DFT results

r2SCAN run on elemental silicon, C(Si)–Cr(i) pair, total spin moment of 5 μB in the +1 charge state and 4 μB in the 0 charge state, with a metastable structure in the 0 charge state (remark: the pair isn't bound at some charges; from an extrapolated curve; such barriers missed their lab check, and real ones can be far lower) finished: classical capture barrier from the configuration-coordinate curves (electron capture at charge +1) = 0.05 eV